crystal	space group	theory	remark	ΔE_mix vs. P4/mmm CaCuO₂ and P4/mmm CaFeO₂ [meV per atom]
Ca₃FeCu₂O₆	C2/m	DFT-LDA	doubtful: it includes the strain energy of another functional's geometry	-19.49